When Nb5Mn4Co (P4/mmm) is calculated with PET-OMat-S (machine-learned potential) (remark: without LO-TO splitting), the top zone-centre optical mode is 278 cm-1.
When C2H6Br2SSe (P2_1/c) (P = 0.5 GPa) is calculated with r²SCAN+D3(BJ) (remark: without LO-TO splitting), the top zone-centre optical mode is 3183 cm-1.
When Al5N3PAs (R3m) is calculated with PET-MAD-S 1.6 (machine-learned potential) (remark: without LO-TO splitting), the top zone-centre optical mode is 771 cm-1.
We ran SevenNet-0 (machine-learned potential) on InBPSb (P3m1) (remark: without LO-TO splitting) and found that its top zone-centre optical mode is 518 cm-1.
We ran DFT-HSE06 on WPdNi2Ge2 (P4mm) (remark: without LO-TO splitting) and found that its top zone-centre optical mode is 293 cm-1.
We ran PET-OMat-S (machine-learned potential) on Ba3LaCu4 (P4/mmm) (remark: without LO-TO splitting) and found that its top zone-centre optical mode is 117 cm-1.
We ran DFT-r2SCAN on SrWF6 (Fm-3m) (remark: without LO-TO splitting) and found that its top zone-centre optical mode is 650 cm-1.
When Tl2Sc2Bi2S (I4/mmm) is calculated with rVV10 (remark: without LO-TO splitting), the top zone-centre optical mode is 413 cm-1.
When Zn2AlNO2 (Cmc2_1) is calculated with DFT-PBEsol (remark: without LO-TO splitting), the top zone-centre optical mode is 769 cm-1.
When CaLaMn4As4 (P4/mmm) is calculated with DFT-PBEsol (remark: without LO-TO splitting), the top zone-centre optical mode is 300 cm-1.
When Ba2BiAsO2Te3 (Cm) is calculated with MACE-MPA-0 (machine-learned potential) (remark: without LO-TO splitting), the top zone-centre optical mode is 663 cm-1.
We ran DFT-PBEsol on Hf2InTe4 (P2/m) (remark: without LO-TO splitting) and found that its top zone-centre optical mode is 187 cm-1.
We ran DFT-PBEsol on ordered SrAuIn0.5Ga2.5 (C2) (remark: without LO-TO splitting) and found that its top zone-centre optical mode is 208 cm-1.
We ran PET-OMAD-S (machine-learned potential) on Zr4GaB (P4/mcc) (remark: without LO-TO splitting) and found that its top zone-centre optical mode is 439 cm-1.
We ran MACE-MPA-0 (machine-learned potential) on Mg2CuScS4 (I-42m) (remark: without LO-TO splitting) and found that its top zone-centre optical mode is 328 cm-1.
We ran DFT-PBEsol on Ag2Te3 (Fdd2) (remark: without LO-TO splitting) and found that its top zone-centre optical mode is 166 cm-1.